DFT results

We ran r²SCAN on BeAl2O4 [#227] and found that its bulk modulus is 228 GPa. Experimentally, BeAl2O4 (olivine, Pnma) has a bulk modulus of 242 GPa (single crystal, 300 K, isothermal, K' fixed at 4, natural sample, high-pressure X-ray diffraction).
We ran r²SCAN on Nb4C3N [P63/mmc] and found that its shear modulus is 191 GPa and its Young's modulus is 476 GPa.
We ran r²SCAN+rVV10 on LaCo2As3 [#4] and found that its volume is 18.6 Å³ per atom.
When Ni3MoO6 [R3] is calculated with r²SCAN, the formation energy is -1.52 eV per atom.